Simulation summary

Experiment gives In0.4Ga0.6As (alloy, F-43m) a band gap of 0.9 eV (polycrystal, direct, n-type, extrapolated to 0 K, optical absorption). PBE+D3 gives ordered In0.4Ga0.6As in C2 (under uniaxial strain of -2.4% in the [100] direction) a computed band gap of 0.00 eV.
HSE06@PBE predicts that InGaAl2O6 in R3 (under uniaxial strain of +3% in the [1-100] direction) has a computed band gap of 4.46 eV.
DFT (PBEsol) gives Ru2PtAg in P3m1 a density of states within about 0.4 eV of the Fermi level of 0.686 states/eV per atom.
PBE+U predicts that Pb2FeO3F in P4/nmm has a lattice constant a of 3.963 Å and a lattice constant c of 13.38 Å.